Simulation summary

tetragonal NbAs (I41md, no. 109), substrate-free layer, 1.18 nm thick, parallel to the (001) plane, 8-atomic-layer slab, asymmetrically terminated with niobium on top, at 300 K, conduction along the high-conductance in-plane <100> axis
functional: RPBE on rescaled r2SCAN geometries
remark: not checked against measurements
ballistic Landauer conductance per unit width at μ − E_F = -0.2 eV: 6.75 G₀/nm
ballistic Landauer conductance per unit width at μ − E_F = -0.1 eV: 6.06 G₀/nm
ballistic Landauer conductance per unit width at μ − E_F = +0.1 eV: 4.45 G₀/nm
ballistic Landauer conductance per unit width at μ − E_F = +0.2 eV: 4.58 G₀/nm